Relaxed structures from a DFT study of a Ga vacancy near the interface of HfO2 on GaN(0001)

They can include metastable forms and reference structures, such as a clean host or a free molecule. Learned potentials proposed many of the starting structures, and made any amorphous part.

A periodic cell (Ga149H8Hf72N150O146, charge -3), relaxed in HSE06:
525
Lattice="11.037 11.47 0 -11.92 11.47 0 0.3635 -0.1144 23.3649" pbc="T T T"
N -2.53 2.592 0.082
N 2.569 3.973 0.099
N -0.504 4.717 0.146
N -6.582 6.378 0.114
N 4.892 6.38 0.104
N 1.833 7.023 0.137
N -1.231 7.869 0.095
N -10.487 10.249 0.126
N 0.993 10.249 0.109
N -5.198 11.89 0.087
N 6.278 11.888 0.09
N -2.971 14.067 0.086
N -6.139 14.838 0.078
N 5.341 14.836 0.083
N 2.13 15.442 0.118
N 1.397 18.492 0.148
N -1.671 19.341 0.106
N 0.568 1.577 0.186
N -4.48 8.632 0.208
N 6.998 8.632 0.206
N -7.311 9.342 0.216
N 4.165 9.34 0.205
N 0.132 13.058 0.193
N -0.944 16.191 0.163
N -3.471 5.631 0.272
N -2.148 10.924 0.329
N 9.328 10.92 0.342
N -3.911 17.103 0.275
N -8.256 12.444 0.356
N 3.225 12.444 0.364
Ga 4.373 4.563 0.72
Ga 0.551 8.425 0.715
Ga -2.659 9.075 0.731
Ga 3.936 16.032 0.722
Ga 0.113 19.896 0.714
Ga -3.107 20.544 0.74
Ga -0.746 2.905 0.825
Ga 1.261 5.256 0.803
Ga -1.644 6.104 0.829
Ga -5.639 10.073 0.848
Ga -8.682 10.592 0.77
Ga 2.795 10.59 0.771
Ga -3.435 12.309 0.797
Ga 8.041 12.309 0.8
Ga -1.187 14.374 0.83
Ga -4.374 15.253 0.787
Ga 7.109 15.252 0.786
Ga 0.822 16.727 0.806
Ga -2.088 17.577 0.838
Ga -4.845 6.856 0.948
Ga 3.553 7.602 0.894
Ga 5.836 10.071 0.851
Ga -6.531 13.09 0.874
Ga 4.948 13.087 0.881
Ga -9.677 13.67 0.894
Ga 1.806 13.665 0.906
Ga -5.293 18.327 0.947
Ga 3.12 19.075 0.889
Ga -11.816 11.381 1
Ga -0.334 11.382 0.99
N 4.442 4.569 2.706
N 0.512 8.387 2.699
N -2.598 9.132 2.722
N 2.727 10.662 2.75
N 4.002 16.04 2.719
N 0.068 19.858 2.714
N -3.045 20.6 2.735
N -0.803 2.997 2.785
N -3.905 3.809 2.755
N 1.355 5.313 2.75
N -1.704 6.096 2.771
N -4.815 6.851 2.848
N 3.574 7.615 2.807
N -5.653 9.972 2.799
N 5.822 9.97 2.796
N -8.75 10.663 2.761
N -3.452 12.228 2.759
N 8.023 12.228 2.76
N -6.544 13.006 2.803
N 4.934 13.005 2.808
N -9.654 13.723 2.824
N 1.826 13.722 2.837
N -1.244 14.467 2.795
N -4.347 15.28 2.756
N 0.913 16.783 2.767
N -2.147 17.567 2.788
N -5.26 18.321 2.845
N 3.135 19.086 2.817
N -0.376 11.409 2.881
N -0.819 22.882 2.894
Ga -2.575 2.532 3.421
Ga 2.693 4.061 3.413
Ga -0.391 4.801 3.423
Ga -3.454 5.584 3.435
Ga 4.878 6.33 3.44
Ga 1.793 7.099 3.426
Ga -1.251 7.887 3.395
Ga -4.344 8.661 3.419
Ga 7.119 8.658 3.428
Ga -7.422 9.415 3.407
Ga 4.048 9.408 3.418
Ga -10.499 10.137 3.432
Ga 0.981 10.127 3.439
Ga -2.165 10.903 3.424
Ga 9.304 10.909 3.424
Ga -5.21 11.74 3.435
Ga 6.265 11.733 3.44
Ga -8.316 12.45 3.415
Ga 3.163 12.435 3.418
Ga -3.022 14.001 3.42
Ga -6.131 14.804 3.402
Ga 5.355 14.798 3.4
Ga 2.254 15.522 3.409
Ga -0.839 16.266 3.419
Ga -3.91 17.056 3.44
Ga 4.447 17.799 3.431
Ga 1.354 18.571 3.403
Ga -1.702 19.361 3.393
Ga 0.504 1.751 3.475
Ga 0.061 13.206 3.474
N 2.71 4.057 5.349
N -1.269 7.875 5.338
N 4.039 9.404 5.35
N 0.497 1.76 5.408
N -0.397 4.814 5.361
N -3.474 5.586 5.379
N 4.906 6.338 5.362
N 1.808 7.104 5.356
N -4.35 8.644 5.368
N 7.12 8.639 5.377
N -7.436 9.399 5.362
N 0.958 10.155 5.369
N -2.151 10.918 5.372
N 9.319 10.92 5.373
N -5.218 11.704 5.373
N 6.256 11.701 5.375
N -8.32 12.454 5.36
N 3.158 12.455 5.362
N 0.054 13.225 5.407
N -3.022 13.992 5.379
N 8.456 13.991 5.376
N -6.116 14.772 5.351
N 5.359 14.774 5.351
N 2.261 15.531 5.365
N -0.832 16.283 5.379
N -3.913 17.058 5.386
N 4.463 17.818 5.374
N 1.367 18.578 5.365
N -1.71 19.351 5.36
N 0.509 21.624 5.383
Ga 2.277 2.283 6.002
Ga 4.462 4.573 6.004
Ga -1.69 6.104 6.016
Ga -4.799 6.866 6.008
Ga 6.649 6.86 6.032
Ga -2.572 9.132 6.038
Ga 8.876 9.144 6.03
Ga -5.669 9.914 6.003
Ga 5.782 9.906 6.023
Ga -8.759 10.674 6
Ga 2.715 10.655 6.012
Ga -0.372 11.412 6.019
Ga 11.09 11.439 6.002
Ga -3.452 12.196 6.021
Ga 8.013 12.205 6.021
Ga -6.55 12.979 5.976
Ga 4.925 12.972 5.976
Ga 1.832 13.728 5.989
Ga -1.261 14.503 6.038
Ga -4.353 15.269 6.005
Ga 7.133 15.27 5.999
Ga 4.032 16.036 5.993
Ga 0.931 16.796 6.01
Ga -2.15 17.569 6.016
Ga 3.137 19.093 5.999
Ga 0.046 19.849 6.021
Ga -0.816 3.056 6.052
Ga 1.378 5.344 6.083
Ga 3.558 7.616 6.073
Ga 0.504 8.359 6.094
N 2.295 2.225 7.938
N 4.49 4.555 7.943
N 1.339 5.165 7.937
N 3.714 7.662 7.924
N 0.357 8.49 7.94
N -5.696 9.909 7.949
N -8.768 10.658 7.946
N -6.534 12.955 7.915
N 4.933 12.967 7.914
N 1.837 13.744 7.933
N 7.127 15.264 7.949
N 4.039 16.039 7.935
N -0.845 3.02 8.013
N -1.722 6.096 7.972
N -4.819 6.867 7.966
N 6.695 6.85 7.985
N -2.635 9.155 7.984
N 8.882 9.151 7.984
N 5.806 9.933 7.963
N 2.711 10.682 7.954
N 11.086 11.446 7.952
N -0.389 11.486 7.962
N -3.455 12.188 7.971
N 8.013 12.189 7.971
N -1.254 14.525 8.009
N -4.337 15.257 7.956
N 0.936 16.802 7.977
N -2.141 17.568 7.977
N 3.128 19.087 7.96
N 0.037 19.848 7.978
Ga 2.696 4.07 8.538
Ga -8.3 12.455 8.538
Ga 3.168 12.453 8.539
Ga -6.129 14.745 8.539
Ga 5.356 14.739 8.534
Ga 2.282 15.515 8.546
Ga 0.529 1.762 8.578
Ga -0.349 4.867 8.616
Ga -3.474 5.594 8.575
Ga 4.845 6.373 8.591
Ga -1.25 7.886 8.627
Ga -4.367 8.658 8.627
Ga 7.096 8.65 8.623
Ga -7.444 9.4 8.592
Ga 4.011 9.356 8.589
Ga 0.929 10.129 8.56
Ga -2.113 10.908 8.626
Ga 9.342 10.925 8.631
Ga -5.229 11.68 8.58
Ga 6.238 11.682 8.586
Ga 0.087 13.222 8.595
Ga -3.029 13.967 8.58
Ga 8.438 13.968 8.58
Ga -0.829 16.317 8.637
Ga -3.921 17.058 8.585
Ga 4.458 17.819 8.591
Ga 1.369 18.589 8.606
Ga -1.738 19.35 8.641
Ga 0.49 21.652 8.561
N 2.755 4.024 10.495
N -3.517 5.582 10.527
N -7.458 9.407 10.548
N 0.926 10.193 10.514
N -5.223 11.665 10.529
N 6.245 11.664 10.536
N -8.274 12.46 10.467
N 3.194 12.475 10.468
N -6.116 14.717 10.473
N 5.361 14.719 10.462
N 2.315 15.509 10.485
N -3.949 17.052 10.539
N 0.485 21.661 10.499
N 0.559 1.755 10.564
N -0.399 4.841 10.647
N 4.844 6.353 10.588
N -1.322 7.881 10.606
N -4.386 8.671 10.581
N 7.101 8.669 10.585
N 4.005 9.399 10.575
N -2.102 10.932 10.6
N 9.368 10.929 10.598
N 0.121 13.241 10.573
N 8.433 13.944 10.56
N -3.028 13.951 10.555
N -0.821 16.328 10.649
N 4.427 17.821 10.559
N 1.348 18.587 10.591
N -1.741 19.347 10.6
Ga -0.814 3.025 11.046
Ga -4.38 15.249 11.043
Ga 7.097 15.253 11.042
Ga 2.367 2.259 11.11
Ga 4.503 4.526 11.129
Ga 1.443 5.255 11.14
Ga -4.817 6.889 11.134
Ga 6.635 6.885 11.128
Ga 0.431 8.449 11.149
Ga -8.78 10.708 11.079
Ga 2.69 10.706 11.081
Ga -3.475 12.133 11.149
Ga 1.924 13.735 11.123
Ga -1.248 14.498 11.069
Ga 4.079 15.995 11.114
Ga 1.018 16.749 11.132
Ga 0.014 19.917 11.119
Ga 3.51 7.646 11.22
Ga -0.339 11.444 11.247
Ga 11.127 11.45 11.244
Ga 7.988 12.132 11.155
Ga -6.526 12.953 11.165
Ga 4.945 12.953 11.163
Ga 3.118 19.121 11.188
Ga -1.778 6.118 11.273
N 1.705 7.086 11.341
Ga -2.613 9.153 11.326
Ga 8.859 9.153 11.328
Ga -5.714 9.933 11.256
Ga 5.749 9.926 11.261
Ga -2.23 17.59 11.291
O -0.874 2.782 12.909
H 8.856 9.246 12.885
H -2.69 9.273 12.883
O -8.962 10.98 12.872
O 2.506 11.052 12.873
O -1.315 14.287 12.926
O -4.393 15.146 12.916
O 7.062 15.153 12.918
O 4.357 15.712 12.944
O 1.611 16.751 12.948
O 2.075 5.101 13.024
O -2.262 6.232 13.05
O -5.087 6.903 12.981
O 6.438 6.883 12.988
O -6.536 12.713 12.972
O 4.936 12.752 12.971
O -9.395 13.773 13.018
O 2.066 13.883 13.021
O -7.103 15.689 12.965
O 0.181 20.093 12.996
O 0.334 0.08 13.119
O 0.53 8.731 13.069
O -5.837 9.918 13.121
O 5.698 9.941 13.136
O -0.104 11.594 13.124
O -3.605 12.089 13.078
O 7.883 12.086 13.082
O -2.635 17.715 13.073
O 2.948 19.334 13.079
O 3.462 7.958 13.183
Hf 1.58 7.054 13.691
Hf -3.095 13.943 13.887
Hf 8.38 13.953 13.874
Hf 1.095 18.526 13.894
Hf 0.716 1.941 13.962
Hf 0.266 13.412 13.979
Hf -5.03 5.113 14.08
Hf -5.479 16.56 14.071
Hf -6.34 8.043 14.18
Hf 5.196 8.037 14.202
Hf -8.013 12.29 14.155
Hf 3.479 12.305 14.17
Hf -10.259 10.209 14.335
Hf 1.237 10.193 14.325
Hf 2.904 15.825 14.333
Hf 3.367 4.371 14.375
O -0.029 6.014 14.641
O 4.729 6.047 14.63
Hf -4.609 11.096 14.585
Hf 6.886 11.102 14.594
O 4.268 17.511 14.621
O -0.475 17.47 14.702
O -2.479 4.113 15.023
Hf -2.026 6.211 14.97
O -4.678 9.027 14.989
O 6.86 9.038 14.998
O -2.931 15.575 15.044
Hf -2.489 17.669 15.006
O -10.076 12.258 15.146
O 1.498 3.384 15.239
O -8.409 10.472 15.19
O 3.096 10.489 15.187
O 1.458 12.33 15.173
O 1.044 14.91 15.198
O -1.014 1.856 15.358
O 2.404 5.961 15.377
O 1.453 8.292 15.433
O -1.46 13.321 15.365
O 1.98 17.397 15.43
O -6.343 11.843 15.548
O -4.186 13.19 15.484
O 7.306 13.202 15.482
O -7.93 13.968 15.473
O 3.549 14.023 15.451
O 1.008 19.763 15.482
O -4.034 6.303 15.553
O 5.145 11.872 15.553
O -4.482 17.757 15.553
O -0.152 10.213 15.778
O -5.905 15.561 15.771
O 5.595 15.576 15.777
O -0.605 21.629 15.801
O -2.951 10.758 15.869
O 8.555 10.777 15.882
O -7.193 8.394 16.115
O 4.326 8.412 16.123
O -1.787 7.972 16.196
O -2.224 19.424 16.23
Hf 0.706 4.997 16.275
Hf 0.261 16.434 16.334
Hf -3.635 8.89 16.656
Hf 7.87 8.921 16.678
Hf -1.21 11.67 16.678
Hf 10.303 11.682 16.664
Hf -5.91 13.699 16.675
Hf 5.594 13.709 16.684
O -1.502 5.288 16.832
Hf -2.082 3.165 16.866
Hf 2.984 7.164 16.936
Hf -7.287 10.403 16.868
Hf 4.205 10.41 16.86
Hf -2.544 14.628 16.888
O -1.948 16.75 16.86
Hf -9.388 13.727 17.042
Hf 2.091 13.686 17.02
Hf 2.547 18.606 17.006
Hf 0.023 8.609 17.082
O -5.252 10.152 17.173
O 6.243 10.178 17.168
Hf -0.441 20.069 17.174
O 2.463 4.393 17.314
O 4.678 5.894 17.3
O 4.223 17.348 17.323
Hf -4.779 5.47 17.406
O 1.995 15.821 17.36
Hf -5.23 16.946 17.402
O 0.705 6.62 17.493
O 0.289 18.078 17.513
O 0.858 1.242 17.551
O -0.09 3.669 17.618
O 0.4 12.706 17.55
O -4.375 14.935 17.562
O 7.123 14.928 17.559
O -0.551 15.108 17.63
O -8.366 12.009 17.721
O 3.107 12.003 17.719
O 2.072 8.921 17.826
O -4.531 7.505 17.889
O 6.956 7.517 17.883
O 1.624 20.374 17.872
O -2.115 12.932 18.037
O 9.385 12.941 18.022
O -7.484 14.322 18.106
O 3.99 14.304 18.099
O -0.837 10.197 18.167
O -1.284 21.687 18.189
O -5.795 12.399 18.339
O 5.68 12.405 18.348
O -3.269 9.592 18.672
O 8.206 9.604 18.692
Hf 3.834 4.78 18.778
Hf -1.09 5.619 18.837
O -3.064 5.778 18.817
Hf 3.397 16.205 18.796
O -3.506 17.267 18.839
O -7.065 9.872 18.871
O 4.419 9.873 18.864
Hf -1.543 17.097 18.865
O 3.063 6.747 19.025
O -1.119 7.634 19.146
O 2.625 18.187 19.076
O -1.491 19.126 19.126
Hf 0.057 2.29 19.186
Hf -5.092 10.573 19.181
Hf 6.381 10.583 19.183
Hf -0.386 13.747 19.2
O -6.048 16.342 19.24
O 5.436 16.317 19.239
O 2.129 2.793 19.305
O 1.685 14.234 19.341
Hf 3.912 12.635 19.608
Hf -7.55 12.651 19.597
O -1.393 3.735 19.653
Hf -3.525 7.591 19.698
Hf -8.62 8.923 19.728
Hf 2.853 8.91 19.687
O -1.835 15.205 19.665
Hf -4.002 19.073 19.713
Hf -1.815 10.481 19.94
Hf 9.657 10.499 19.956
O -0.058 0.579 20.298
O -0.502 12.037 20.299
O -5.027 8.91 20.427
O 6.438 8.918 20.436
O -9.152 10.674 20.412
O 2.333 10.679 20.373
O -3.544 11.651 20.438
O 7.931 11.659 20.446
O -6.185 11.557 20.741
O 5.288 11.552 20.747
O -6.346 13.996 20.686
O 5.12 13.988 20.694
O 1.362 5.134 20.772
O 1.347 7.89 20.834
O 0.918 16.588 20.801
O 3.909 4.728 20.939
O 0.911 19.359 20.858
O -2.439 8.764 21.011
O 3.47 16.179 20.951
O -2.876 20.225 20.998
O -1.414 5.898 21.083
O -7.468 7.92 21.133
O 4.003 7.917 21.11
Hf -5.756 15.901 21.145
Hf 5.727 15.892 21.147
O -1.846 17.382 21.081
O -4.57 6.464 21.172
O -0.312 9.867 21.236
O -5.02 17.941 21.179
O 0.214 2.855 21.29
Hf -0.645 7.832 21.299
O 2.521 12.942 21.316
O -8.963 12.96 21.291
O -0.244 14.316 21.305
O -3.978 14.905 21.284
O 7.498 14.895 21.28
Hf -1.08 19.313 21.307
O -0.766 21.354 21.262
Hf 2.156 3.36 21.414
Hf 2.633 6.454 21.446
Hf 1.701 14.807 21.439
Hf 2.202 17.908 21.442
Hf -4.807 12.829 21.508
Hf 6.663 12.829 21.516
Hf -10.481 11.43 21.627
Hf 1.01 11.401 21.614
Hf -1.467 3.933 21.683
Hf -1.914 15.406 21.692
Hf -5.679 8.019 22.056
Hf 5.775 8.027 22.068
H -3.209 5.751 22.647
H -1.686 10.808 22.685
H 9.799 10.799 22.699
H -7.938 12.433 22.704
H 3.537 12.437 22.713
H -3.649 17.227 22.651
